Computed values

DFT (r2SCAN) predicts that F6GaKZn (Imma) has an electron density of states mass of 0.52 m_e, an effective density of conduction states at 300 K of 9.4e+18 per cm³, a distance to the next conduction band of 3.58 eV, a hole mass of 2.4 m_e, a hole density of states mass of 2.9 m_e and an effective density of valence states at 300 K of 1.2e+20 per cm³.
r2SCAN+U gives HfO5SrV (C2/c) an electron density of states mass of 1.2 m_e, an effective density of conduction states at 300 K of 3.5e+19 per cm³, a distance to the next conduction band of its spin of 0.15 eV, a distance to the conduction bottom of the other spin of 0.76 eV, a hole mass of 3.8 m_e and a hole density of states mass of 2.9 m_e.
r2SCAN+rVV10 predicts that Br8Ca3Cd (R-3m) has an electron density of states mass of 0.77 m_e, an effective density of conduction states at 300 K of 1.7e+19 per cm³, a distance to the next conduction band of 1.85 eV, a hole mass of 1.8 m_e, a hole density of states mass of 2.0 m_e and an effective density of valence states at 300 K of 7.3e+19 per cm³.
DFT (r2SCAN) gives Pb4CmF11 (R3m) an electron density of states mass of 13 m_e, an effective density of conduction states at 300 K of 1.2e+21 per cm³, a distance to the next conduction band of its spin of 0.00 eV, a distance to the conduction bottom of the other spin of 0.04 eV, a hole mass of 17 m_e and a hole density of states mass of 7.5 m_e.
DFT (r2SCAN) predicts that Li2La3CmSb2O12 (P1) has an electron density of states mass of 0.94 m_e, an effective density of conduction states at 300 K of 2.3e+19 per cm³, a distance to the next conduction band of its spin of 0.11 eV, a distance to the conduction bottom of the other spin of 0.06 eV, a hole mass of 14 m_e and a hole density of states mass of 9.9 m_e.
DFT (r2SCAN) gives F3Ga (Pm-3m) an electron density of states mass of 0.42 m_e, an effective density of conduction states at 300 K of 6.9e+18 per cm³, a hole mass of 3.3 m_e, a hole density of states mass of 15 m_e, an effective density of valence states at 300 K of 1.5e+21 per cm³ and a distance to the next valence band of 0.00 eV.
DFT (r2SCAN) predicts that Cs2F6K3Rb (C2/m) has an electron density of states mass of 0.48 m_e, an effective density of conduction states at 300 K of 8.4e+18 per cm³, a distance to the next conduction band of 0.55 eV, a hole mass of 13 m_e, a hole density of states mass of 21 m_e and an effective density of valence states at 300 K of 2.5e+21 per cm³.
r2SCAN+rVV10 predicts that C18H15BrF3NO (P1) has an electron density of states mass of 2.9 m_e, an effective density of conduction states at 300 K of 1.3e+20 per cm³, a distance to the next conduction band of 0.05 eV, a hole mass of 5.8 m_e, a hole density of states mass of 6.5 m_e and an effective density of valence states at 300 K of 4.1e+20 per cm³.
DFT (r2SCAN) gives SrPuIrO6 (P-31c) an electron density of states mass of 5.1 m_e, an effective density of conduction states at 300 K of 2.9e+20 per cm³, a distance to the next conduction band of its spin of 0.00 eV, a hole mass of 4.4 m_e, a hole density of states mass of 5.5 m_e and an effective density of valence states at 300 K of 3.3e+20 per cm³.
r2SCAN+rVV10 predicts that BaBi3Na3Sr2 (Amm2) has an electron density of states mass of 0.099 m_e, an effective density of conduction states at 300 K of 7.8e+17 per cm³, a distance to the next conduction band of 0.31 eV, a hole mass of 0.44 m_e, a hole density of states mass of 0.60 m_e and an effective density of valence states at 300 K of 1.2e+19 per cm³.
DFT (r2SCAN) gives K2O5Si2 (Cc) an electron density of states mass of 0.51 m_e, an effective density of conduction states at 300 K of 9.3e+18 per cm³, a distance to the next conduction band of 1.72 eV, a hole density of states mass of 14 m_e, an effective density of valence states at 300 K of 1.3e+21 per cm³ and a distance to the next valence band of 0.00 eV.
DFT (r2SCAN) gives BaPd2S4 (P21/m) an electron density of states mass of 1.0 m_e, an effective density of conduction states at 300 K of 2.6e+19 per cm³, a distance to the next conduction band of 0.84 eV, a hole mass of 1.9 m_e, a hole density of states mass of 5.1 m_e and an effective density of valence states at 300 K of 2.9e+20 per cm³.
r2SCAN+rVV10 gives AgBaS3Tb (C2/m) an electron density of states mass of 0.49 m_e, an effective density of conduction states at 300 K of 8.6e+18 per cm³, a distance to the next conduction band of 0.67 eV, a hole mass of 0.74 m_e, a hole density of states mass of 1.2 m_e and an effective density of valence states at 300 K of 3.4e+19 per cm³.
r2SCAN+rVV10 predicts that CdCl9Mg2Rb3 (P-3m1) has an electron density of states mass of 0.39 m_e, an effective density of conduction states at 300 K of 6.2e+18 per cm³, a distance to the next conduction band of 2.25 eV, a hole mass of 1.9 m_e, a hole density of states mass of 7.4 m_e and an effective density of valence states at 300 K of 5e+20 per cm³.
r2SCAN+U+rVV10 predicts that Cl4F2K2W (C2/m) has an electron density of states mass of 14 m_e, an effective density of conduction states at 300 K of 1.4e+21 per cm³, a distance to the next conduction band of its spin of 0.96 eV, a hole mass of 8.8 m_e, a hole density of states mass of 7.7 m_e and an effective density of valence states at 300 K of 5.4e+20 per cm³.
r2SCAN+rVV10 predicts that Br4GaK2Tl (P2/m) has an electron density of states mass of 0.49 m_e, an effective density of conduction states at 300 K of 8.6e+18 per cm³, a distance to the next conduction band of 0.64 eV, a hole mass of 4.4 m_e, a hole density of states mass of 8.5 m_e and an effective density of valence states at 300 K of 6.2e+20 per cm³.
DFT (r2SCAN) predicts that BaO12Pu3Rb4 (Im-3m) has an electron density of states mass of 11 m_e, an effective density of conduction states at 300 K of 8.7e+20 per cm³, a distance to the next conduction band of its spin of 0.00 eV, a distance to the conduction bottom of the other spin of 1.12 eV, a hole mass of 1.4 m_e and a hole density of states mass of 1.3 m_e.
hybrid DFT (HSE06) gives cubic perovskite BaO3V an electron density of states mass of 0.54 m_e, an effective density of conduction states at 300 K of 9.9e+18 per cm³, a hole mass of 1.5 m_e, a hole density of states mass of 0.94 m_e and an effective density of valence states at 300 K of 2.3e+19 per cm³.
DFT (r2SCAN) gives GaAsO3 (R3m) an electron density of states mass of 0.38 m_e, an effective density of conduction states at 300 K of 5.8e+18 per cm³, a distance to the next conduction band of 2.05 eV, a hole mass of 1.8 m_e, a hole density of states mass of 1.9 m_e and an effective density of valence states at 300 K of 6.5e+19 per cm³.
r2SCAN+U gives IrNiO4 (P2/c) an electron density of states mass of 5.0 m_e, an effective density of conduction states at 300 K of 2.8e+20 per cm³, a distance to the next conduction band of its spin of 0.22 eV, a hole mass of 4.1 m_e, a hole density of states mass of 6.8 m_e and an effective density of valence states at 300 K of 4.4e+20 per cm³.
DFT (r2SCAN) gives BiGa2IrO8 (Cmmm) an electron density of states mass of 6.1 m_e, an effective density of conduction states at 300 K of 3.7e+20 per cm³, a distance to the next conduction band of its spin of 0.36 eV, a hole mass of 5.3 m_e, a hole density of states mass of 9.9 m_e and an effective density of valence states at 300 K of 7.8e+20 per cm³.
DFT (r2SCAN) gives Ba2CaO6W (C2/m) an electron density of states mass of 1.7 m_e, an effective density of conduction states at 300 K of 5.5e+19 per cm³, a distance to the next conduction band of 0.87 eV, a hole mass of 3.2 m_e, a hole density of states mass of 11 m_e and an effective density of valence states at 300 K of 9.4e+20 per cm³.
r2SCAN+rVV10 predicts that Cl6Ge2Zn (C2/c) has an electron density of states mass of 2.1 m_e, an effective density of conduction states at 300 K of 7.6e+19 per cm³, a distance to the next conduction band of 0.00 eV, a hole mass of 1.2 m_e, a hole density of states mass of 2.0 m_e and an effective density of valence states at 300 K of 7.1e+19 per cm³.
r2SCAN+rVV10 predicts that Tl3CeSc2S6 (C2/m) has an electron density of states mass of 1.3 m_e, an effective density of conduction states at 300 K of 3.9e+19 per cm³, a distance to the next conduction band of its spin of 0.13 eV, a distance to the conduction bottom of the other spin of 0.03 eV, a hole density of states mass of 18 m_e and an effective density of valence states at 300 K of 2e+21 per cm³.